{"compound": "Au₆Pd₂Hf", "space_group": "C2/m", "method": "r²SCAN", "minimum nearest-neighbour distance [angstrom]": 2.820}
{"compound": "IrSiTe", "space_group": "P2₁/c", "method": "r²SCAN", "minimum nearest-neighbour distance [angstrom]": 2.368}
{"compound": "PbLaO₂Cl", "space_group": "P2₁/m", "method": "HSE", "minimum nearest-neighbour distance [angstrom]": 2.309}
{"compound": "Sc₆SbSe₅", "space_group": "C2/m", "method": "r²SCAN", "minimum nearest-neighbour distance [angstrom]": 2.687}
{"compound": "CoPSe", "space_group": "P21/c", "method": "r²SCAN", "minimum nearest-neighbour distance [angstrom]": 2.213}
{"compound": "Co₂Mn₃", "space_group": "C2/m", "method": "GGA-PBEsol", "minimum nearest-neighbour distance [angstrom]": 2.402}
{"compound": "Cd2SnO4", "space_group": "C2/m", "method": "HSE", "minimum nearest-neighbour distance [angstrom]": 2.017}
{"compound": "CdSr₂TeO₆", "space_group": "C2/m", "method": "HSE", "minimum nearest-neighbour distance [angstrom]": 1.920}